DFT-r2SCAN predicts that Al3 Co1 W4 (No. 8) has a density of states within about 0.2 eV of the Fermi energy of 0.471 states/eV per atom, a spin polarization near EF of -7.68 % and a largest atomic spin magnetic moment of 1.749 Bohr magnetons. DFT (LDA) gives Cu3 Ge1 Pd4 (No. 139) (remark: doubtful: it includes the strain energy of another functional's geometry) a heat of formation of -0.25 eV per atom. SCAN+rVV10 predicts that Al3 Hg1 Ir4 (No. 123) (in the Ir4HgGa3 lattice) has a density of states within about 0.2 eV of the Fermi energy of 0.362 states/eV per atom. DFT-PBEsol predicts that TiCo4Cu (F-43m) (on the lattice of TiCo4Pt) (remark: doubtful) has a density of states within about 0.2 eV of the Fermi energy of 1.342 states/eV per atom, a spin polarization near EF of -64.74 %, a GH of 73.50 GPa, a Young's modulus (Voigt–Reuss–Hill average) of 191.1 GPa, an elastic tensor component C11 of 239.1 GPa and an elastic tensor component C12 of 119.6 GPa. DFT-r2SCAN predicts that Ag1 Cu1 Ga2 O4 (No. 187) (remark: doubtful) has a directionally averaged hole effective mass (harmonic mean) of 4.772 m_e. evGW0@r2SCAN gives ordered MgTiIrIn0.5Al0.5 (No. 115) a theoretical smallest direct gap of 1.377 eV and an optical transition energy (median) of 3.016 eV. DFT-r2SCAN gives Ag2 Al2 Ni1 Rh1 Ti2 (No. 115) a unit-cell parameter a of 4.376 angstrom, a lattice parameter c of 6.196 angstrom, a density ρ of 7.377 g/cm^3 and a nearest-neighbor distance averaged over all atoms of 2.673 angstrom. DFT-HSE06 predicts that Ba1 Bi2 Ti1 (No. 63) (remark: doubtful: it includes the strain energy of another functional's geometry) has a heat of formation of -0.53 eV per atom. DFT-PBEsol gives BaSrGa2 (P-1) (P-1 order with 67% unlike pairs) (remark: doubtful: the cells may differ in a second way, such as a distortion that only some of them made, so their differences needn't come from the stated change) a volume per atom of 35.6 Å³/atom. rev-vdW-DF2 predicts that Ga1 S3 Sb3 Te3 (No. 6) has a R(589 nm) of 59.28 %, a RI at 589 nm of 4.405, an imaginary refractive index (589 nm) of 3.749, a RI at 193 nm of 1.294 and an imaginary refractive index (193 nm) of 1.663. MGGAC predicts that TiPdAu6 (C2/m) (+2% uniaxial strain along [100]) has a density of states within about 0.2 eV of the Fermi energy of 0.568 states/eV per atom. DFT-r2SCAN gives Al1 Cu1 Te4 Zn2 (No. 40) a me* of 0.17 m_e.